Simulation summary

- La4CS2 (Cmmm): HSE06 ΔE_f -1.4 eV atom⁻¹
- tetragonal TiYSb (P4/nmm): r2SCAN+SOC ΔE_f -0.9 eV atom⁻¹